Calculated properties

[PBE0-D3(BJ)//ωB97X-D3(BJ)] gaseous MoCp(allyl)⁻, doublet, anion of: (allyl)(cyclopentadienyl)molybdenum (remark: a ground state's spin is unsure): electronic energy of the quartet relative to the doublet = 0.14 eV